| formula | symmetry | theory | remark | elastic constant (C11) [GPa] | elastic constant (C12) [GPa] | elastic constant (C13) [GPa] | elastic constant (C22) [GPa] | elastic constant (C23) [GPa] | elastic constant (C33) [GPa] |
|---|---|---|---|---|---|---|---|---|---|
| LaMgInSe₃ | Cmcm | r2SCAN+rVV10 | elastically unstable | 66.7 | 20.3 | 18.3 | 26.9 | 13.8 | 66.0 |